Calculations on Cs2PaI2Cl4 (I4/mmm) with r2SCAN+rVV10 yield a calculated energy band gap of 1.20 eV. With HSE06, we obtain for SrTi(PO4)2 (C2/m) a calculated energy band gap of 4.35 eV. In the lab, SrTi(PO4)2 (phase not stated) shows an optical gap of 3.6 eV (UV absorption edge, UV-Vis absorption).